formula; symmetry; system; measured; theory; calculated energy gap [eV]
Cl₆Cs₂Pu; #164; biaxial ε_∥ = +0.8%, (112̄0) plane; -; PBE0; 3.83
BaSrSn2N4; I-4; -; -; HSE06; 2.27
CdHg₂S₃; #156; -; -; HSE06; 0.85
CuRhTa₆W₄; #139; -; -; HISS; 0.00
Br₂GaI; #2; -; -; HSE06+D3; 4.02
AlCNiRh₂; #123; -; -; HSE06; 0.00
alpha-HgS; -; -4.5% biaxial (101̄0) strain at constant perpendicular cell length; unstrained HgS (P3121): band gap = 2.0 eV (red form); LDA; 0.94
Ga4Al3PAs6; R3m; -; -; evGW0@r²SCAN; 2.06